non-crystalline Si$_3$N$_4$, reaction Si-N + HCl → Si-Cl + H-N of one molecule with one Si-N bond, at one 1.8 Å bond picked as typical, with the attacked Si bonded to 4 N, and the leaving N to 3 Si at angles of 100° and 135° to the bond by r2SCAN+rVV10 (remark: this method missed its lab check on reaction energies; a learned potential made the glass; other bonds change too; the molecule splits at another bond first) => free energy of reaction (each gas at 1 bar, 25 °C) 1.87 eV, free energy of reaction (each gas at 1 bar, 400 °C) 2.49 eV, free energy of reaction (each gas at 1 bar, 900 °C) 3.29 eV
an isolated pair of neutral I and Hg atoms, lowest electronic state found, spin-unrestricted by scalar-relativistic r2SCAN => expectation value of S² (0.9 Å apart) 1.28, expectation value of S² (1 Å apart) 0.76, expectation value of S² (1.1 Å apart) 0.75, expectation value of S² (1.2 Å apart) 0.75, expectation value of S² (1.3 Å apart) 0.75, expectation value of S² (1.4 Å apart) 0.75